Calculated properties

Within HSE06-D3(BJ)//r2SCAN+rVV10, HCOOH adsorbed on amorphous SiO$_2$ film surface with an areal OH density of 4.1/nm² (surface cell area 1.45 nm²) (remark: not checked against measurements; one patch of a glass that a learned potential made; the slab has a lower form) is found to have an adsorption energy for molecular (undissociated) adsorption, negative if favourable of -0.90 eV.
Within r2SCAN+rVV10, MoCl5 adsorbed on a full inhibitor layer of trimethoxy(propyl)silane (bound by Si(nPr)(OMe)3 → SiC6H15O3* + ½ H2; 1.9 per nm²), less one molecule per cell, on bare Ru(0001) (1.57 nm² cell) (remark: not checked against measurements) is found to have an adsorption energy for molecular (undissociated) adsorption, negative if favourable of -6.24 eV.